AgYBa2O4 [P4/mmm, no. 123], external pressure of 20 GPa / LDA / volume 16 A^3/atom
GaAl2N2As [P3m1], +1.5% biaxial strain in the (10-10) plane / PBEsol / volume 14 A^3/atom